* the aqueous equilibrium [TiO(H2O)5]²⁺ + C6H6O2 ⇌ [Ti(C6H5O2)(OH)(H2O)4]²⁺ + H2O, ligand, in any protonation state: catecholate: PBE0-D3(BJ)/SMD//B3LYP-D4 with 12 explicit outer waters (remark: not checked against measurements, and ωB97M-V/SMD's mean absolute error on binding constants is 1.8 log units) log10 of the equilibrium constant at 25 °C -1.3
* reaction [MoO₄]²⁻ + C₆H₆O ⇌ [MoO₃(C₆H₅O)(OH)]²⁻ in aqueous solution, ligand, in any protonation state: phenolate: r²SCAN-D4/SMD//B3LYP-D4 with 12 explicit outer waters (remark: not checked against measurements, and ωB97M-V/SMD's mean absolute error on binding constants is 1.8 log units) log10 of the equilibrium constant at 25 °C -9.5
* solution-phase exchange [NbOF₂(OH)₂(H₂O)]⁻ + HF ⇄ [NbOF₃(OH)(H₂O)]⁻ + H₂O (solvent: water): PBE0-D3(BJ)/SMD//B3LYP-D4 with no outer waters (remark: not checked against measurements, and ωB97M-V/SMD's mean absolute error on binding constants is 8.1 log units) log10 of the equilibrium constant at 25 °C 10.5
* the aqueous equilibrium [Zr(OH)4(H2O)2] + HF ⇌ [ZrF(OH)3(H2O)2] + H2O: r²SCAN-D4/SMD//B3LYP-D4 with no outer waters (remark: not checked against measurements, and ωB97M-V/SMD's mean absolute error on binding constants is 8.1 log units) log10 of the equilibrium constant at 25 °C 12.1
* the aqueous equilibrium [Hf(OH)2(H2O)6]²⁺ + C2H8O7P2 ⇌ [Hf(C2H6O7P2)(H2O)6]²⁺ + 2 H2O, ligand, in any protonation state: 1-hydroxyethane-1,1-diphosphonate: PBE0-D3(BJ)/SMD//B3LYP-D4 with 12 explicit outer waters (remark: not checked against measurements, and ωB97M-V/SMD's mean absolute error on binding constants is 1.8 log units) log10 of the equilibrium constant at 25 °C 12.5
* reaction [MoOF(OH)₂(H₂O)₂] + HF ⇌ [MoOF₂(OH)(H₂O)₂] + H₂O in aqueous solution: LC-ωPBE-D3(BJ)/SMD//B3LYP-D4 with no outer waters (remark: not checked against measurements, and ωB97M-V/SMD's mean absolute error on binding constants is 8.1 log units; a structure keeps a stray imaginary mode) log10 of the equilibrium constant at 25 °C 6.1
* reaction [MoO₂(OH)₂(H₂O)] + C₂H₄O₃ ⇌ [MoO₂(C₂H₃O₃)(OH)(H₂O)] + H₂O in aqueous solution, ligand, in any protonation state: glycolate: DLPNO-CCSD(T)/CBS//B3LYP-D4 plus ωB97M-V/SMD solvation with no outer waters (remark: not checked against measurements, and ωB97M-V/SMD's mean absolute error on binding constants is 8.1 log units) log10 of the equilibrium constant at 25 °C 3.3
* ligand exchange [WO₂(OH)₂(H₂O)₂] + C₃H₆O₃ → [WO(C₃H₄O₃)(OH)₂(H₂O)] + 2 H₂O in water, ligand, in any protonation state: L-lactate: ωB97M-V/SMD//B3LYP-D4 with 12 explicit outer waters plus a DLPNO-CCSD(T) correction found without them (remark: not checked against measurements, and ωB97M-V/SMD's mean absolute error on binding constants is 1.8 log units) log10 of the equilibrium constant at 25 °C 0.5